DFT results

[ωB97X-D3(BJ)] gaseous SnHEt⁻, doublet, anion of: ethylhydridotin: Hirshfeld charge on Sn = -0.42 e, Hirshfeld charge of the monatomic H ligand on the Sn center = -0.20 e, Hirshfeld fragment charge of C2H5 = -0.38 e, Hirshfeld spin density on Sn = 0.88, Hirshfeld atomic spin population of the lone hydrogen atom on the central tin = 0.02, Hirshfeld spin pop. on Et = 0.09
[ωB97X-D3(BJ)] gaseous SnF2Br⁺, singlet, cation of: bromodifluorotin: Hirshfeld charge on Sn = 1.13 e, Hirshfeld charge on each F atom = -0.17 e, Hirshfeld charge on Br = 0.21 e